Simulation summary

crystal & space group & system & functional & remark & result \\
\hline
Al(C2H5)I2* → AlI2* + C2H5* reaction on aluminum-terminated γ-TiAl(110) & - & - & RPBE//rev-vdW-DF2 & the saddle has no imaginary mode on a rigid slab & forward barrier Ea,fwd, referenced to the adsorbed reactant 0.33 eV; energy of the activated complex relative to the reactant in the gas phase -0.65 eV \\
C & Fd-3m & in shear on (111) along [1-10], other stresses relaxed & DFT (r2SCAN) & - & frequency of the softest non-translational phonon mode in a small supercell under 28% shear strain (negative values denote imaginary modes) 15.72 THz \\
methylated amorphous SiO2 with 2.8 Si-CH3/nm² and 1.4 OH/nm² (model of SiOCH) & - & reaction [CH3O3S]* + Ru(tmm)(CO)3 → [CH3O3S]Ru(tmm)(CO)2* + CO (Ru(tmm)(CO)3 = tricarbonyl(trimethylenemethane)ruthenium) at a full inhibitor layer of methanesulfonic acid (bound by MeSO3H + OH* → CH3SO3* + H2O; 0.7 per nm²), 1.45 nm² surface unit cell & r2SCAN+rVV10 & not checked against measurements; an unconfirmed saddle; one patch of a glass that a learned potential made; the slab may have a lower form & ETS − E(separated reactants) 1.47 eV; activation barrier relative to the adsorbed state 1.94 eV \\
wet-etch step in which aqueous OH⁻ breaks the Si-O bond of the SiO2 cluster model Si(OH)F2-OSi(OH)3 & - & plus 3 explicit H2O, etchant conc. 1 M, proceeding associatively & ωB97M-V/SMD//B3LYP-D4 & this method missed its lab check & G(reactant complex) − G(separated reactants) at 25 °C -50.8 kJ mol⁻¹; G(TS1) − G(separated reactants) for Si–O bond formation with H transfer at 25 °C -13.8 kJ mol⁻¹; free energy ΔG of the reaction intermediate referenced to infinitely separated reactants (adduct, 25 °C) -70.6 kJ mol⁻¹; free energy of the second transition state (Si–O bond breaking) relative to the isolated reactants at 25 °C -10.7 kJ mol⁻¹; Gibbs free energy of the product complex relative to the separated reactants at 25 °C -60.3 kJ mol⁻¹ \\
bixbyite In2O3 & Ia-3 & Li migration by the interstitial mechanism, path: the lowest for long-range travel, charge +1 & DFT-PBEsol & not checked against measurements & lowest principal component of the activation elastic dipole tensor, transition state minus the orientation average of the ground state (positive if the crystal expands) -4.4 eV; middle eigenvalue of ΔP = P_saddle − ⟨P_ground state⟩, with ⟨ ⟩ the average over orientations (positive for lattice expansion) 0.9 eV; highest principal value of the activation elastic dipole tensor (saddle point minus orientation-averaged ground state, positive for expansion) 2.2 eV \\
D022 Al3Nb & - & geometry optimized at the r²SCAN level & r2SCAN+SOC + Boltzmann transport with a constant relaxation time & the same calculation in r2SCAN missed its lab check on Hall coefficients for a constant mean free path; the mean Hall coefficient's sign depends on the scattering that is assumed & ordinary RH (B ∥ a, B → 0, 295 K) -67.5 ×10⁻¹⁰ m³/C; low-field ordinary Hall coefficient RH at 295 K for B ∥ c 57.8 ×10⁻¹⁰ m³/C; ordinary RH at 295 K (low-field limit, directional average, negative if electron-like) -25.8 ×10⁻¹⁰ m³/C \\
tetragonal Os2Al3 & I4/mmm, No. 139 & random distribution of aluminum vacancies, 6.0 defects per 100 lattice sites, i.e. 10% of the Al sublattice & DFT-PBEsol & - & volumetric mass density 11.3 g/cc; volume change relative to the perfect crystal with the same number of lattice sites (uncertainty at least 0.5 percentage points) -2.6 % \\
interstitial molecular O2 in amorphous gallium zinc oxide (Ga:Zn = 1:1) & - & site next to a void, relaxing at q = 0 to triplet O2 with no O–metal bonds & DD-PBE0 & a learned potential made the glass; not checked against measurements, and a related check on crystals missed; one site in one model; includes a lasting rearrangement of the glass & effective U parameter (correlation energy) -0.79 eV \\
gaseous PtCl2(CO)2 & - & name: dicarbonyldichloroplatinum & ωB97M-V//ωB97X-D3(BJ) & - & GS spin multiplicity 1 \\
clean TiN (100) facet & - & reaction Ru(tmm)(CO)3 → Ru(tmm)(CO)2* + CO* (Ru(tmm)(CO)3 = tricarbonyl(trimethylenemethane)ruthenium) at a full inhibitor layer of N,N-dimethylaniline (bound by PhNMe2 → C8H10N* + ½ H2; 2.2 per nm²), 1.78 nm² surface unit cell & r2SCAN+rVV10 & not checked against measurements & ETS − E(separated reactants) 1.38 eV; change in transition-state energy due to the inhibitor (inhibited − uninhibited, most favorable site on each) 2.15 eV; reaction energy with the products still adsorbed, referenced to the separated reactants 0.76 eV \\
sapphire (Al2O3) & - & Ir(Al), N↑ − N↓ equivalent to 2 μB at q = +2 and 1 μB at q = +1 & HISS & such values missed their lab check & vertical photoluminescence energy for electron capture at charge +2 6.88 eV; vertical optical transition energy for electron ionization at q = +1 9.04 eV; vertical emission energy for radiative hole capture at charge state +1 0.41 eV; vertical absorption energy for exciting a valence band electron to the defect at charge +2 2.57 eV \\
Sc,F-codoped polar orthorhombic HfO2 (Pca2₁) with Sc on 12.5% of cation sites and F on 6.25% of anion sites & - & zero external stress, one Hf28Sc4O60F4 SQS supercell, one domain, index 1 for the long axis and 3 for the polar axis, pointing along P relative to fluorite & DFT (LDA) & not checked against measurements & d33 -2.0 pm/V; d31 -1.5 pm/V; d32 -2.0 pm/V; d15 -2.0 pm/V; d24 6.4 pm/V; d33,f with in-plane substrate clamping, along c -3.15 pm/V \\
wurtzite BeO & P63mc, No. 186 & P(i) diffusion, path: the lowest for long-range travel, charge -1 & DFT-PBEsol & a rival form or path lies close; not checked against measurements & lowest principal component of the activation elastic dipole tensor, transition state minus the orientation average of the ground state (positive if the crystal expands) -9.4 eV; middle eigenvalue of ΔP = P_saddle − ⟨P_ground state⟩, with ⟨ ⟩ the average over orientations (positive for lattice expansion) 3.1 eV; highest principal value of the activation elastic dipole tensor (saddle point minus orientation-averaged ground state, positive for expansion) 11.3 eV \\
B4 ZnO & - & N(O)–N(O) complex, charge -1, spin 1/2, about Cs symmetry, nucleus: O with 4 Zn at 1.97 to 2.00 Å, 3.25 Å from the atom with the most spin, mean of 2 alike & hybrid DFT (HSE06) & - & ¹⁷O principal hyperfine coupling constant (smallest in magnitude) -1.02 MHz; ¹⁷O HFC principal value Aii (second largest in magnitude) -1.05 MHz; largest-magnitude principal value of the ¹⁷O hyperfine tensor -8.85 MHz; core contribution to the ¹⁷O Fermi contact term 2.13 MHz \\
monoclinic ordered Sc0.125Al0.875N & Cm, No. 8 & Mo(i), ordered alloy & r2SCAN with HSE06 band edges & a lower state may be missing; an unsure finite-size correction; such peaks were too low in GaN & luminescence band maximum for radiative capture of a hole by the defect with charge +1 2.16 eV \\
unsupported 8-cation-layer Hf0.5Zr0.5O2 (111) slab cleaved from the monoclinic P21/c phase & - & bare, with alternating planes of hafnium and zirconium & r2SCAN+rVV10 & not checked against measurements & ⟨M–O⟩ bond length of 2-coordinated surface O atoms 2.00 Å; average q_Bader of surface O bound to 2 cations -1.26 e; ⟨M–O⟩ bond length of 3-coordinated surface O atoms 2.15 Å; average q_Bader of surface O bound to 3 cations -1.33 e; ⟨M–O⟩ bond length of 4-coordinated surface O atoms 2.21 Å; average q_Bader of surface O bound to 4 cations -1.35 e \\